First-principles data

With HISS, we obtain for WMnAl (I4mm) (on the lattice of CrMnAl) (remark: without LO-TO splitting) a highest-frequency Γ mode without LO–TO splitting of 473 1/cm. With hybrid DFT (HSE06), we obtain for LaCr2Si2C (P4/mmm) (-0.5% uniaxial strain along [001]) (remark: without LO-TO splitting) a highest-frequency Γ mode without LO–TO splitting of 499 1/cm.